Computed values

According to PET-MAD-S 1.6 (machine-learned potential), Cs2TlSb (010) [P21/m] (7.1 Å thick film) has a γ_surf of 0.27 J/m².

At the MS1 level, the (11-20) surface of YAuSi [P-6m2] (10.7 Å film) (remark: doubtful: it includes the strain energy of another functional's geometry) shows a γ_surf of 1.48 J/m².